{"formula": "hydroxylated α-Al2O3(0001) (15.3 bridging OH nm⁻²)", "case": "reaction O-H* + O-Ga(OH)2* → (O)2Ga(OH)* + H2O (condensation; following O-H* + GaMe3 → O-GaMe2* + CH4 and then O-GaMe2* + H2O → O-GaMe(OH)* + CH4 and then O-GaMe(OH)* + H2O → O-Ga(OH)2* + CH4; the grafted Ga is bonded to one O and one OH of the surface), A_cell = 1.37 nm²", "xc": "r2SCAN+rVV10", "highest occupied level of the slab relative to the vacuum level after the reaction and removal of any gaseous product [eV]": -6.04, "position of the reacted slab's lowest empty electronic state relative to E_vac after release of any product gas [eV]": -1.05, "change in slab dipole per cell along the outward normal from before to after the step, once any volatile product has left [e Å]": -0.23}
{"formula": "α-cristobalite SiO2(101) surface with 4.9 single silanol groups/nm²", "case": "reaction B-O-H* + Ti(OMe)4 → B-O-Ti(OMe)3* + MeOH (next cycle's ligand exchange; following O-H* + BCl3 → O-BCl2* + HCl and then O-BCl2* + H2O → O-BCl(OH)* + HCl and then O-BCl(OH)* + H2O → O-B(OH)2* + HCl; the grafted B is bonded to one O of the surface), A_cell = 1.63 nm²", "xc": "r2SCAN+rVV10", "highest occupied orbital energy E_HOMO of the unreacted slab (vacuum level at zero) [eV]": -8.05, "lowest unoccupied energy level of the starting slab with respect to vacuum [eV]": -1.42, "outward dipole change Δμ per cell (TS − initial surface) [e Å]": 0.21}
{"formula": "Si(110), with one H on each top Si atom", "case": "etch step (*Si)(*SiH)Si(OH)2 + H2O(g) + NH3(g) → (*Si)Si(OH)3 + *SiH2 + NH3(g) (H2O breaking the Si-Si chain bond, with NH3 as the proton's relay; once the site has reacted with 1 H2O), 1.25 nm² cell", "xc": "r2SCAN+rVV10", "remark": "its k-points omit Γ, so the gap may be too wide", "slab valence band maximum (VBM) including surface states, relative to vacuum, before reaction [eV]": -5.18, "pre-reaction lowest unoccupied energy level of the slab with respect to vacuum [eV]": -3.14}
{"formula": "Ge(100)-2×1 with the dangling bond of every dimer atom saturated by one H", "case": "etch step (*Ge)2(*GeH)Ge• + COF2(g) → (*Ge)2(*GeH)GeF + COF(g) (the dangling bond taking F from COF2), A_cell = 1.28 nm²", "xc": "r2SCAN+rVV10", "remark": "its k-points omit Γ, so the gap may be too wide", "slab valence band maximum (VBM) including surface states, relative to vacuum, before reaction [eV]": -4.94, "pre-reaction lowest unoccupied energy level of the slab with respect to vacuum [eV]": -4.20, "highest occupied energy level of the slab relative to vacuum after the reaction step and removal of any gaseous product [eV]": -5.22}